Crystal  Space group  Case  Functional  Result
Cu2Ru3TaTi4  Cm  neutral antisite Cu on the Ru sublattice (Cu(Ru)) (site 1 of 3), 30-atom cell  PBEsol  DOS within ~0.4 eV of EF 0.715 states/eV per atom
CuY6Se3S2  C2/m  N-for-S substitution (N(S)), 1 in 8  r2SCAN  DOS within ~0.4 eV of EF 0.393 states/eV per atom
BiIn2Ni3  P-6m2  -  r2SCAN  DOS within ~0.4 eV of EF 0.478 states/eV per atom
AlIn2Sb3  P1  Se-for-Sb substitution (Se(Sb)) (next to 3 Al, 1 In and 2 Sb), 1 in 18  HSE06  DOS within ~0.4 eV of EF 0.326 states/eV per atom
β′-Mg9Si5  -  Li-for-Mg substitution (Li(Mg)) (4-fold site), 1 in 18  PBEsol  DOS within ~0.4 eV of EF 0.210 states/eV per atom
Ni3Pt3Fe2  Pmmm  neutral antisite Ni on the Fe sublattice (Ni(Fe)), 32-atom cell  r2SCAN+rVV10  DOS within ~0.4 eV of EF 0.654 states/eV per atom; spin polarization near EF -58.68 %; net μ_spin per cell 39.12 μ_B; highest spin magnetic moment among all atomic sites 3.430 μ_B
TaRhNi2  Amm2  neutral Rh vacancy, 32-atom cell  PBEsol  DOS within ~0.4 eV of EF 0.504 states/eV per atom
PdZrWSe6  -  neutral W-on-Se antisite (site 3 of 6) in a sheet, 27-atom cell  r2SCAN+SOC  DOS within ~0.4 eV of EF 0.281 states/eV per atom